DFT results

r2SCAN gives tetragonal Y₅Cu₂Au₃Al₁₅ (I4mm) a R(450 nm) of 57 %, a R(550 nm) of 58 %, a R(633 nm) of 59 % and a R(650 nm) of 59 %. r2SCAN predicts that tetragonal Nb₁₄MoIr (P4/mmm) has an atomic volume of 17 A^3/atom. HSE06 gives β′-As2Te3 (P21/m) a calculated band gap of 0.6 eV. In the lab, As2Te3 (C2/m) shows a band gap of 1.0 eV (298 K). r2SCAN+rVV10 predicts that Na2TcI6 (R-3) has an E_form of -0.8 eV/atom.